A15 IrTi₃ in #223, under biaxial strain of -3% in the (111) plane
functional: DFT (PBEsol)
DOS near EF (about ±0.2 eV): 1.204 states/eV per atom
energy difference ΔE with respect to the unstrained lattice: 14.25 meV per atom
avg. in-plane stress (+ = tension): -6.579 GPa